Computed values

1. RhNiAs (space group P4/nmm): DFT (PBEsol) electronic DOS in a window of about ±0.4 eV centered on the Fermi energy 0.250 states/eV per atom
2. BaPd₂As₂ (space group P2/m), neutral point defect Baᵢ, cell size N_atoms = 30: DFT (PBEsol) electronic DOS in a window of about ±0.4 eV centered on the Fermi energy 0.404 states/eV per atom
3. Mg₃Ag₄In (space group R-3m), point defect Au(Ag) (14-fold site), 1 out of 16: DFT (PBEsol) electronic DOS in a window of about ±0.4 eV centered on the Fermi energy 0.262 states/eV per atom
4. Cd₃SSe₂ (space group P-3m1), point defect Al(Cd) (next to 6 Se), 1 out of 12: DFT (PBEsol) electronic DOS in a window of about ±0.4 eV centered on the Fermi energy 0.084 states/eV per atom
5. W₄Mo₃ (space group I4/mmm), neutral point defect V(W) (next to 8 Mo), cell size N_atoms = 35: r2SCAN+SOC electronic DOS in a window of about ±0.4 eV centered on the Fermi energy 0.507 states/eV per atom
6. NbSiC₂ (space group P3m1), point defect N(C) (next to 3 Nb and 1 Si), 25% N doping: DFT (PBEsol) electronic DOS in a window of about ±0.4 eV centered on the Fermi energy 0.390 states/eV per atom
7. delta-molybdenum mononitride (space group P6₃mc), point defect O(N) (site 2 of 2), 12.5% O doping: revPBE electronic DOS in a window of about ±0.4 eV centered on the Fermi energy 0.391 states/eV per atom
8. TiNbO4 (space group Cmmm), neutral O vacancy (next to 2 Nb and 1 Ti), 24-atom cell: DFT (LDA) electronic DOS in a window of about ±0.4 eV centered on the Fermi energy 0.392 states/eV per atom